Simulation summary

interstitial O in amorphous In-Ga-Zn oxide (In:Ga:Zn = 1:2:1), charge -1, with O bonded to Zn at 2.00 Å, In at 2.06 Å, In at 2.22 Å by r²SCAN (remark: a learned potential made the glass) → Bader charge of that O -1.09 e